Simulation summary

CdI3 [C2]; r²SCAN (remark: doubtful); electron band mass: 1.25 m0